Computed values

Compound	Space group	Method	Remark	Formation energy from the elements [eV per atom]
NaPtAgGe2	I-4m2	PBEsol	-	-0.21
LaZrNO<sub>2</sub>	I2<sub>1</sub>2<sub>1</sub>2<sub>1</sub>	PBEsol	doubtful: two programs disagree under PBEsol	-2.85